Computed values

r²SCAN predicts that Hf3Pt12Au in P4/mmm has an E_form of -0.87 eV atom⁻¹.
r²SCAN gives Mg3PN in Pnma an average Bader volume of Mg of 5.5 Å³, an average Bader volume of P of 35.9 Å³ and an average Bader volume of N of 19.7 Å³.
r²SCAN predicts that V6CrRu in Cmmm has a second-order elastic constant C11 of 364 GPa, a second-order elastic constant C12 of 155 GPa, a second-order elastic constant C13 of 160 GPa, a second-order elastic constant C22 of 279 GPa, a second-order elastic constant C23 of 234 GPa and a second-order elastic constant C33 of 287 GPa.
r²SCAN+rVV10 predicts that barium indium antimonide (BaInSb) in Pnma has an average Bader charge of Ba of 1.30 e, an average Bader charge of In of -0.01 e and an average Bader charge of Sb of -1.29 e.